First-principles data

rev-vdW-DF2 predicts that an ordered monolayer of the alkyne C20H38 (Si-H* + R-C≡CH → Si-CH=CHR*, R = octadecyl) on H–Si(111) (one H on each surface Si) (3.13 × 10¹⁴ molecules/cm², 2 per cell) (remark: this kind of calculation missed its lab check; such changes were mostly too negative) has a ΔΦ (vacuum level shift, no band bending) of -0.87 eV.
rev-vdW-DF2 predicts that the reaction cyclo[CH2CHCHCHCHCHCHCH]* + O* → cyclo[CCHCH2CHCHCHCHCH]* + OH* on Cu(111) (remark: this method missed its lab check) has a ΔE‡ from the separately adsorbed reactants of 0.97 eV.
LDA gives a stack of α-In2Se3 (fourfold side up), α-In2Se3 (fourfold side down) and α-In2Se3 (fourfold side down) (bottom to top) in AcBbA BcCaB CaAbC stacking (stacking written from the bottom layer up, anion sites capitalized) (remark: not checked against measurements; rough, as the gap is nearly or fully closed; the LDA lacks long-range dispersion) an interlayer binding energy per unit area per interface of 11.18 meV/Å^2.
a collision-limit estimate on ωB97M(2)//PBE0-D3(BJ) gives the gas-phase reaction TeMeF → TeMe + F (remark: not checked against measurements; spin-orbit coupling is treated only roughly) a log10(k∞,max/s⁻¹) at 200 °C of -22.2, a log10(k∞,max/s⁻¹) at 300 °C of -15.5 and a log10(k∞,max/s⁻¹) at 400 °C of -10.8.
ωB97M-V//PBE0-D3(BJ) gives the gas-phase reaction Co(Me-amd)2 → Co(Me-amd)(CH3) + CH3NCNCH3 (Me-amd: N,N'-dimethylacetamidinate) (remark: not checked against measurements; a ground state's spin is unsure) a reaction enthalpy Δ_rH at T = 298 K of 234.3 kJ/mol.
harmonic transition-state theory on r²SCAN+rVV10//rev-vdW-DF2 predicts that the reaction AlHBr* → AlH* + Br* on Al/Sc-terminated Al3Sc(111) (remark: the same calculation in rev-vdW-DF2 missed its lab check on barriers) has a log10 of the forward rate constant in s⁻¹ at 200 °C of 10.2, a log10 of the forward rate constant in s⁻¹ at 300 °C of 10.7, a log10 of the forward rate constant in s⁻¹ at 400 °C of 11.0 and a log10 of the site-normalized backward rate constant in s⁻¹ at unit coverages, 300 °C of 9.5.
r²SCAN ΔSCF on r²SCAN+rVV10 geometries predicts that a Hf atom (in C7H12HfNO; bonded to O, N and 5 C, and to O of the surface) of the adsorbed product of the step O-Hf(C5H5)(NMe2)2* + H2O → O-Hf(C5H5)(NMe2)(OH)* + HNMe2 (earlier: HfCp(NMe2)3 binds at O-H and loses NMe2 as HNMe2) on α-cristobalite SiO₂ (101) with silanol number α_OH = 4.9 nm⁻² (single silanols) (coverage 0.61 × 10¹⁴ cm⁻²) (remark: not checked against measurements; the product may have lower forms; less sure for a transition metal in a compound) has a Hf 4f7/2 core-level shift relative to Hf bonded to 3 N and 5 C in gas-phase HfCp(NMe2)3 of 1.32 eV, an initial-state part of the Hf 4f7/2 shift (relative to Hf bonded to 3 N and 5 C in gaseous HfCp(NMe2)3) of 1.56 eV and a final-state (screening) part of the Hf 4f7/2 shift (relative to Hf bonded to 3 N and 5 C in gaseous HfCp(NMe2)3) of -0.24 eV.
ωB97M-V/SMD//B3LYP-D4 with no outer waters gives aqueous [CdCl4]²⁻ (tetrahedral, singlet) a HOMO energy of -9.589 eV, a lowest unoccupied molecular orbital (LUMO) energy (state may be diffuse) of 0.928 eV, a solvation energy from a continuum solvent model of -680.6 kJ/mol and a dipole moment about the center of mass of 0.05 D.
r2SCAN gives V_O defect in the interface region of a-ZrO₂ on a-Al₂O₃ (1.9 Å into the amorphous Al2O3 from interface 1, total charge +1, reaction: H in the O vacancy → the vacancy + H on a nearby anion) (remark: one path at one site in one model; the reactants have a lower arrangement; not checked against measurements) a ΔE‡ (forward) of 2.20 eV.
r²SCAN+rVV10 predicts that Ir_2/4H-SiC(0001) with each topmost Si atom capped by one H (lowest-energy structure found, surface reactions included) (remark: it reacts with the surface, and a lower structure may well be missing) has a shortest Ir-Ir bond length in the cluster of 2.76 Å, a d_min to surface H of 1.59 Å, a net Bader charge of the cluster of -1.04 e, a net spin magnetisation of the cluster by Hirshfeld partitioning of 0.0 μB and an adhesion energy relative to the free cluster frozen in its supported geometry (positive = bound) of 7.97 eV.
rev-vdW-DF2 gives the reaction cyclo[CH2CH2CH2CH2CH2]* → cyclo[CH2CH2CH2CH2CH]* + H* on Co(0001) (remark: this method missed its lab check) an energy barrier for the surface reaction from the adsorbed initial state of 0.83 eV and a transition-state energy relative to the gas-phase reactant of 0.32 eV.
ωB97X-D3(BJ) gives gaseous SiMe2(OSiH3)⁻ (singlet, anion of: dimethyl(siloxo)silicon) a Hirshfeld partial charge on the central silicon atom of -0.06 e, a Hirshfeld fragment charge per coordinated methyl group of -0.25 e and a Hirshfeld charge on the siloxo ligand of -0.44 e.
r²SCAN+rVV10 gives a single W adatom on one layer of pseudomorphic Pd on Mo(110) (remark: the adatom is metastable, as it's lower once it enters or rearranges the surface; the added element's arrangement is assumed) a d_min(adatom–Pd) at the lowest-energy adsorption site of 2.38 Å, an adatom height at the lowest-energy site, relative to the outermost atom of the clean surface of 1.50 Å, a Bader charge at the preferred adsorption site of 0.70 e and an abs(μ_spin) on the adatom (Hirshfeld, lowest site) of 1.44 μB.
LAK gives Rh₂Sb in Pnma, orthorhombic (r2SCAN-relaxed structure, b < a < c) a ballistic conductance per unit area across the (001) plane of 0.376 ×10¹⁵ S/m², a ballistic conductance per unit area across the (100) plane of 0.287 ×10¹⁵ S/m², a ballistic conductance per unit area across the (010) plane of 0.352 ×10¹⁵ S/m², a ballistic conductance per unit area across the (110) plane of 0.338 ×10¹⁵ S/m², a ballistic conductance per unit area across the (101) plane of 0.344 ×10¹⁵ S/m² and a ballistic conductance per unit area across the (011) plane of 0.369 ×10¹⁵ S/m².
ωB97M-V//ωB97X-D3(BJ) gives the gas-phase reaction e + In(PH₃) → In⁺ + PH₃ + 2e (remark: not checked against measurements) a minimum energy thermochemically required for the reaction at 0 K of 5.77 eV.
ωB97M-V/SMD//B3LYP-D4 gives the aqueous species Si(GeH₃)(SiH₃)(OH)–SiH₃ (prior to attack on the bond marked by the dash) a Wiberg bond index of the Si–Si bond to the leaving group of 0.97, an IAO partial charge of the central Si of 0.56 e, an IAO-derived partial atomic charge on the Si being displaced of 0.39 e, a HOMO energy of -9.168 eV and a lowest unoccupied molecular orbital (LUMO) energy (state may be diffuse) of 0.744 eV.
scalar-relativistic r²SCAN gives a neutral Ba atom interacting with a neutral Os atom in vacuum (lowest-energy electronic solution found, classical scattering integral over the repulsive part of the pair potential, Ba impact on Os at rest, energy as E_lab) (remark: not checked against measurements) a nuclear contribution to the stopping cross section at 172 eV of 463 eV Å², a nuclear contribution to the stopping cross section at 517 eV of 945 eV Å², a nuclear contribution to the stopping cross section at 1722 eV of 1860 eV Å² and a nuclear contribution to the stopping cross section at 5166 eV of 3150 eV Å².
r²SCAN with HSE06 band edges gives Mg_Sr in cubic SrTiO₃ (remark: the carriers may be the host's own; a charge may not be stable; the host's gap is unsure; the carriers probably lie mostly on the host's atoms) a (0/2+) CTL above the VBM of 0.69 eV and a (0/2+) CTL below the CBM of 2.65 eV.
r2SCAN predicts that the bcc Mo(110) / D022 Al3Hf(112) junction (from bottom to top, 12:3 cell coincidence, strain no more than 0.8%, close-packed rows aligned) (remark: this method missed its lab check; an idealized interface) has a work of adhesion between the lower Mo and the upper Al₃Hf of 4.13 J/m2.
r²SCAN on r²SCAN+rVV10 geometries gives a surface Ir atom (bonded to O and 9 Ir, and to S of the adsorbate; 1.1 Å below the adsorbate-free surface's top heavy atom; one of 2 alike) beside adsorbed atomic S on Ir(111), with a quarter layer of O in fcc hollows (2×2) (coverage 0.98 per nm²) a Bader effective charge of iridium in the ground state of 0.28 e and an Ir Bader charge (core-hole state, incl. hole charge) of 0.12 e.
transition-state theory on optB88-vdW//r²SCAN+rVV10 predicts that the reaction AlMe3 → AlMe2* + Me* (AlMe3 = trimethylaluminium) at a full inhibitor layer of (dimethylamino)trimethylsilane (bound by SiMe3(NMe2) + H* → SiC3H9* + C2H7N; 2.7 per nm²), less one molecule per cell, on amorphous Al2O3 with 7.2 OH per nm² (1.11 nm² cell, gas at 10 Pa) (remark: not checked against measurements; from a constrained structure, not a true saddle; one patch of a glass that a learned potential made; the slab has a lower form; with estimated vibrations) has a log10 of the first-order rate constant for reaction of the adsorbed species, in s⁻¹, at 250 °C of -8.5.
r²SCAN + Boltzmann transport with a constant mean free path predicts that B19 MoIr (r2SCAN-relaxed structure, b < a < c) (remark: not checked against measurements) has an orbital contribution to the transverse MR ratio (3-axis avg., B·λ = 100 T·nm) of 0.92 %, an orbital contribution to the transverse MR ratio (3-axis avg., B·λ = 1000 T·nm) of 21 %, an orbital contribution to the longitudinal magnetoresistance at Bλ = 100 T nm, averaged over x, y and z of 0.25 % and an orbital contribution to the longitudinal magnetoresistance at Bλ = 1000 T nm, averaged over x, y and z of 5.1 %.
collision-limit rate theory on PBE0-D3(BJ)//ωB97X-D3(BJ) predicts that gas-phase ligand exchange between Nb(CH₃)₃Cl₂ and BH₃ to form NbH(CH₃)₃Cl and BH₂Cl (remark: not checked against measurements; no saddle was found, and the real rate may be far lower; the pair may be trapped as a complex) has an upper bound on log10 k_HPL at 100 °C (k in cm³/molecule/s) of -16.9, an upper bound on log10 k_HPL at 200 °C (k in cm³/molecule/s) of -14.9, an upper bound on log10 k_HPL at 300 °C (k in cm³/molecule/s) of -13.6 and an upper bound on log10 k_HPL at 400 °C (k in cm³/molecule/s) of -12.6.
r2SCAN predicts that an O atom (bonded to 3 In and 1 Zn; 2.59 Å from the defect) at an O vacancy holding two H (charge +2; as one H on metal and a hydroxyl; the missing O was bonded to 2 In and 2 Zn; nearest metals In at 2.2 Å, In at 2.6 Å, Zn at 2.7 Å, Zn at 3.0 Å and In at 3.8 Å) in a-InGaZnO (In:Ga:Zn = 2:1:2) (remark: not checked against measurements; a learned potential made the glass; the structure isn't a minimum in HSE06; without the cell's charged background, about 0.2 eV higher per unit of positive charge; with the core hole its sign may differ) has an O 1s binding energy shift without final-state effects, relative to the O average in the defect-free film of 0.27 eV and an O 1s binding energy shift in the initial-state approximation, relative to the same atom without the defect of 0.18 eV.